Task: estimate the HSE06+D3 result for PbBrI (R$\bar{3}$m, #166) (-1% biaxial strain in the (0001) plane).
Answer: out-of-plane strain normal to (0001) 1.130 %

Task: estimate the DFT-r2SCAN result for alpha-quartz germanium oxide (-1.5% biaxial strain in the (0001) plane).
Answer: out-of-plane strain normal to (0001) 0.683 %

Q: What does DFT-r2SCAN give for the lanthanum nickel germanide La$_{2}$Ni$_{3}$Ge (P$\bar{6}$m2, #187) (+1% biaxial strain in the (0001) plane)?
A: The out-of-plane strain normal to (0001) is -1.023 %.

Task: estimate the DFT-r2SCAN result for the rubidium silver telluride RbAg$_{3}$Te$_{2}$ (P$\bar{3}$m1, #164) (+0.8% biaxial strain in the (0001) plane).
Answer: out-of-plane strain normal to (0001) -1.273 %

Task: estimate the DFT-HSE06 result for ordered Cd$_{0.75}$Zn$_{0.25}$S$_{0.125}$Se$_{0.875}$ (P3m1, #156) (+3% biaxial strain in the (0001) plane).
Answer: out-of-plane strain normal to (0001) -2.304 %

Task: estimate the r2SCAN+D3(BJ) result for PtTe (R-3m) (+1.6% biaxial strain in the (0001) plane).
Answer: out-of-plane strain normal to (0001) -2.072 %

Task: estimate the DFT-r2SCAN result for ordered Sn$_{0.5}$Ge$_{0.5}$Se$_{0.5}$Te$_{0.5}$ (R3m, #160) (-1.5% biaxial strain in the (0001) plane).
Answer: out-of-plane strain normal to (0001) 2.302 %

Q: What does DFT-r2SCAN give for the La-Au-Ga compound LaAuGa$_{2}$ (R$\bar{3}$m, #166) (-3% biaxial strain in the (0001) plane)?
A: The out-of-plane strain normal to (0001) is 3.491 %.